First-principles data

We ran r²SCAN on Mn replacing Cu at the Σ5 [001](210) symmetrical tilt boundary of fcc Cu (one Mn atom per 0.14 nm² of GB area, tension normal to the GB at 0 K, lateral lattice parameters fixed, 30-site bicrystal, minimum width 3.6 Å, GB spacing 12 Å, strain relative to the length of the clean bicrystal) (remark: not fully relaxed) and found that its r$_{void}$ (largest void, to the closest nucleus) at 21% applied strain is 2.6 angstrom and its largest lateral slip between neighbouring atoms at 21% strain is 1.5 angstrom.
We ran ωB97M-V/SMD//B3LYP-D4 on the transition state in the aqueous cleavage of the Ti-O bond of Ti(OH)3-OTi(OH)3 (a cluster model of TiO2) by acid hydrolysis with H3O⁺ (6 further explicit waters, etchant at 1 mol/L, hydrolysis; at this point: Ti-O breaks) and found that its Wiberg bond index of the Ti–O bond to the leaving group is 0.05, its IAO atomic charge at the Ti centre is 1.41 e and its intrinsic atomic orbital (IAO) charge of the departing oxygen is -0.66 e.
When an O atom (bonded to 1 Ga and 2 Zn; 3.96 Å from the defect) at interstitial H (charge +1; as a hydroxyl; nearest metals Zn at 2.4 Å, Ga at 2.5 Å, Zn at 2.6 Å, Ga at 2.6 Å and Zn at 2.8 Å) in amorphous gallium zinc oxide with an atomic Ga:Zn ratio of 1:5 is calculated with HSE06 on r2SCAN geometries (remark: such values missed their lab check; a learned potential made the glass), the ¹⁷O quadrupole coupling constant (C_Q) is 5.11 MHz.
We ran rev-vdW-DF2 on C$_6$H$_6$* → CHCHCHCHCHCH* over the Ir(100) slab (remark: not checked against measurements) and found that its reaction energy with each species adsorbed separately is 0.27 eV.
When O_i point defect near the interface of a-HfO$_2$ on a-InGaZnO$_4$ (5.5 Å inward from interface 2 in amorphous HfO$_2$, bonded to 2 Hf + 1 O at q = +2 and to 3 Hf at q = -2, Fermi level at a-InGaZnO$_4$ VBM, chemical potentials from O$_2$ molecules) is calculated with HSE06 (remark: one site in one model; not converged with the cell's size; not checked against measurements), the defect formation energy in charge state -2 is 4.99 eV.
We ran HISS on Ge dangling bond back-bonded to two Ge and one O near the Al$_2$O$_3$/Ge(001) interface (0.9 Å into the Ge from interface 1, the upper (001) face of Ge against Al2O3, total charge -1, reaction: Ge-H + H in a bond of the channel → bare Ge + H2) (remark: one path at one site in one model; the reactants have a lower arrangement; not checked against measurements) and found that its E$_a$ (forward) is 0.72 eV and its reaction energy is -0.95 eV.
We ran RPBE on rescaled r2SCAN geometries on a free-standing 0.97 nm diameter [100] nanowire of Mo3Al [Pm-3n] (24 atoms per repeat, as Al6Mo18, 300 K, current along the wire) (remark: not checked against measurements; functionals differ widely on its moments) and found that its ballistic electrical conductance for a chemical potential shift of -0.2 eV is 6.03 G₀, its ballistic electrical conductance for a chemical potential shift of -0.1 eV is 5.66 G₀, its ballistic electrical conductance for a chemical potential shift of +0.1 eV is 5.67 G₀ and its ballistic electrical conductance for a chemical potential shift of +0.2 eV is 6.64 G₀.
We ran rev-vdW-DF2 on the reaction CH3CH(CH2)CH3* → CH3C(CH2)CH3* + H* on Al-terminated θ-CuAl2(001) precovered with 2.7 (Cp) per nm² (supercell area of 1.83 nm²) (remark: this method missed its lab check on clean surfaces' barriers; the layer rearranges into a higher form than its reference, and a lower one may exist; it binds differently on the clean surface; the clean surface's cell may differ in width) and found that its transition-state destabilization relative to the clean surface, both energies referenced to the gas (positive = less stable) is 1.20 eV.
We ran LC-ωPBE-D3(BJ)/SMD//B3LYP-D4 on the aqueous cleavage of the Si-O bond of SiF3-OSO2OH (a cluster model of SiO2 in sulfuric acid) by HF2⁻ (3 further explicit waters, etchant at 1 mol/L, associative path) (remark: this method missed its lab check) and found that its Δ‡G at 25 °C (greatest increase from the reactants or any preceding local minimum) is 23.8 kJ/mol and its base-10 logarithm of the per-bond Eyring rate in s⁻¹ at 25 °C and an etchant concentration of 1 mol L⁻¹ is 8.6.
When a Zn atom (bonded to 4 O; 2.76 Å from the defect) at interstitial H (charge +1; as a hydroxyl; nearest metals Ga at 2.5 Å, Ga at 2.5 Å, Zn at 2.6 Å, In at 2.7 Å and In at 2.7 Å) in In-Ga-Zn oxide (amorphous, 2:1:2 metal atomic ratio) is calculated with r²SCAN (remark: not checked against measurements; a learned potential made the glass; includes a lasting rearrangement of the glass; without the cell's charged background, about 0.2 eV higher per unit of positive charge; with the core hole its sign may differ), the Zn 1s XPS binding energy shift (initial-state approximation) referenced to the mean of all Zn sites in the defect-free film is -0.13 eV and the ΔE$_B$(Zn 1s, initial state) with respect to the same site in the defect-free cell is -0.33 eV.
We ran r2SCAN ΔSCF on r2SCAN+rVV10 geometries on an Al atom (bonded to 3 C, and to O of the surface) of intact adsorbed Al2Me6 on surface-hydroxylated (0001) α-Al$_2$O$_3$ (areal density of bridging OH = 15.3 nm⁻²) (adsorption density 0.73 nm⁻²) (remark: not checked against measurements; partly dissociated, with a bond stretched by over 18%) and found that its core-level Al 2p3/2 binding-energy shift (relative to Al bonded to 4 C in gaseous Al2Me6) is -1.77 eV, its initial-state part of the Al 2p3/2 shift (relative to Al bonded to 4 C in gaseous Al2Me6) is -0.98 eV and its final-state (screening) part of the Al 2p3/2 shift (relative to Al bonded to 4 C in gaseous Al2Me6) is -0.79 eV.
When a tungsten-on-zinc substitution ($\mathrm{W_{Zn}}$) in sphalerite (zinc sulphide) is calculated with DD-RSH-CAM (remark: spin-orbit coupling matters here, and is left out; less sure for a partly filled d or f shell; a charge may not be stable), the transition level ε(3+/2+) measured from the VBM is 0.13 eV and the transition level ε(3+/2+) measured down from the CBM is 3.96 eV.
When NO adsorbed on Si(110), with one H on each top Si atom (coverage 0.80 per nm², intact) is calculated with rev-vdW-DF2//r2SCAN+rVV10 (remark: not checked against measurements; at best metastable, as a reacted form is lower in r2SCAN+rVV10), the ΔE$_{ads}$ (negative means binding) is -0.12 eV.
When gaseous La(OH)(OiPr)2 (name: hydroxodiisopropoxolanthanum) is calculated with G0W0@ωB97X-D3(BJ)//ωB97X-D3(BJ) (remark: not checked against measurements), the binding energy of occupied level 7, counted from the highest, with levels of like energy grouped is 14.3 eV, the binding energy of occupied level 8, counted from the highest, with levels of like energy grouped is 14.3 eV, the binding energy of occupied level 9, counted from the highest, with levels of like energy grouped is 14.5 eV, the binding energy of occupied level 10, counted from the highest, with levels of like energy grouped is 14.8 eV, the binding energy of occupied level 11, counted from the highest, with levels of like energy grouped is 15.6 eV and the binding energy of occupied level 12, counted from the highest, with levels of like energy grouped is 18.5 eV.
When the gas-phase protolysis Si(CH3)4 + CH3C(O)OH → Si(CH3)3(OC(CH3)(O)) + CH4 is calculated with transition-state theory with Eckart tunneling on CCSD(T)//ωB97X-D3(BJ) (remark: the same calculation in ωB97M-V missed its lab check on rates), the log₁₀[k$_∞$(100 °C)/(cm³ molec⁻¹ s⁻¹)] is -39.0, the log₁₀[k$_∞$(200 °C)/(cm³ molec⁻¹ s⁻¹)] is -34.0, the log₁₀[k$_∞$(300 °C)/(cm³ molec⁻¹ s⁻¹)] is -30.6 and the log₁₀[k$_∞$(400 °C)/(cm³ molec⁻¹ s⁻¹)] is -28.3.
When monoclinic (P21/c) HfO2 with Ba on 6.25% of the cation sites and compensating vacancies on 3.12% of the O sites (clamped to the polar phase's (111) plane at -2% biaxial strain, in its own lowest orientation, one quasi-random Hf30Ba2O62 cell) is calculated with GGA-PBEsol (remark: not checked against measurements; the monoclinic phase is strongly distorted), the mean strain-clamped static permittivity, electronic plus ionic is 20.9, the static permittivity normal to the film at fixed strain, with its long axis at about 55° to the film's normal, its twofold axis at about 55° to the film's normal and the normal within its acute angle is 20.4, the orientationally averaged ε$_∞$ is 4.90, the minimum principal value of the static relative permittivity tensor at fixed strain is 16.3, the intermediate principal static dielectric constant at constant strain is 20.4 and the largest eigenvalue of the static dielectric tensor at fixed strain is 25.9.
When Hf on La's site next to N on O's site in hexagonal La2O3 [P-3m1] (charge +1, spin 1/2, on the O site with 6 La at a mean 2.73 Å, about C1 symmetry, nucleus: N with 1 Hf at 2.32 Å, 1 O at 2.63 Å and 5 La at 2.65 to 3.28 Å, part of the defect and with the most spin) is calculated with HSE06 (remark: this charge is never the stable one), the p contribution to the site's PAW-sphere spin magnetisation is 0.519 electrons.
We ran r²SCAN on an O atom (bonded to 3 Ga; 3.65 Å from the defect) at an O vacancy holding two H (charge 0; as two H on metals; the missing O was bonded to 3 Ga; nearest metals Ga at 1.6 Å, Ga at 2.0 Å, Ga at 2.1 Å, Ga at 3.0 Å and Ga at 3.6 Å) in amorphous Ga$_2$O$_3$ (remark: not checked against measurements; a learned potential made the glass; with the core hole its sign may differ) and found that its O 1s XPS binding energy shift (initial-state approximation) referenced to the mean of all O sites in the defect-free film is 0.33 eV and its ΔE$_B$(O 1s, initial state) with respect to the same site in the defect-free cell is 0.20 eV.
When Mn on Ge's site in rutile GeO2 [P42/mnm] is calculated with r2SCAN with HSE06 band edges (remark: this method missed its lab check on levels), the 0–0 transition energy for hole capture starting from charge state -1 is 3.20 eV, the lattice reorganization energy λ (h⁺ capture, initial q = -1) is 0.96 eV, the avg. phonon energy (h⁺ capture at q = -1) is 88 meV, the lower bound on the Huang–Rhys factor S for hole capture in charge state -1 is 10.9, the classical activation energy for non-radiative capture of a hole by the defect with charge -1 is 1.32 eV and the FWHM at 300 K of the luminescence from hole capture by a centre of charge -1 is 0.71 eV.
We ran G0W0@ωB97X-D3(BJ)//ωB97X-D3(BJ) on gaseous Ti(NH2) (name: amidotitanium) (remark: not checked against measurements) and found that its binding energy of occupied level 7, counted from the highest, with levels of like energy grouped is 25.0 eV.
We ran r2SCAN+rVV10 on O/InP(110) with 4.1 O atoms nm⁻² adsorbed on the originally clean surface (1.47 nm² supercell) (remark: a rebuilt layer, which a real surface needn't reach) and found that its Bader charge before modification (mean), lifted surface In bonded to 1 added O is 0.87 e and its mean Bader charge of lifted surface In bonded to 1 O from the added atoms, after modification is 0.78 e.
When a 4-layer GaSe stack in AbbA BccB CbbC AccA stacking order (stacking order: bottom → top, anions: uppercase) is calculated with r2SCAN+rVV10 (remark: not checked against measurements), the layer-resolved CBM weight (layer 1, numbered bottom to top) is 19 %, the layer-resolved CBM weight (layer 2, numbered bottom to top) is 31 %, the layer-resolved CBM weight (layer 3, numbered bottom to top) is 31 % and the layer-resolved CBM weight (layer 4, numbered bottom to top) is 19 %.
We ran r2SCAN + T-matrix and Boltzmann transport on an arsenic-on-oxygen substitution ($\mathrm{As_{O}}$) in indium gallium zinc oxide [R3m] (1 × 10²⁰ cm⁻³ defects of charge -1 on oxygen sites surrounded by 1 Ga and 3 Zn, ordered structural model, phonon scattering by carriers ignored) (remark: this method missed its lab check on dopants that give free carriers; the defect's scattering is probably a little low; the change in the bonds probably reaches beyond the atoms calculated; the real, disordered material conducts heat much less well) and found that its average phonon-defect scattering rate at 0.5 THz is 0.035 ns⁻¹, its average phonon-defect scattering rate at 1 THz is 0.85 ns⁻¹, its average phonon-defect scattering rate at 1.5 THz is 12 ns⁻¹, its average phonon-defect scattering rate at 2 THz is 160 ns⁻¹, its average phonon-defect scattering rate at 3 THz is 76 ns⁻¹ and its average phonon-defect scattering rate at 4 THz is 95 ns⁻¹.
We ran r2SCAN ΔSCF on r2SCAN+rVV10 geometries on an F atom (in F3Si; bonded to Si; one of 2 alike) of reacted SiF4 (split into F3Si (on Hf and O) and F (on Hf)) on bare monoclinic HfO2(001) (coverage 0.95 per nm²) (remark: not checked against measurements; the surface is metastable, as it has a lower form; other products may be lower) and found that its chemical shift ΔE$_b$ of the fluorine 1s binding energy relative to fluorine bonded to silicon in SiF$_4$ vapour is -1.39 eV, its initial-state contribution to the fluorine 1s chemical shift from fluorine bonded to silicon in SiF$_4$ vapour is -0.01 eV and its screening contribution to the F 1s binding energy shift with respect to F bound to Si in gaseous SiF$_4$ is -1.38 eV.